Simulation summary

r2SCAN run on Co3AlSi5 (C2/c) finished: computed energy band gap = 0.00 eV
HSE06 run on Rb3Ac2AuS4 (P21/m) finished: computed energy band gap = 1.37 eV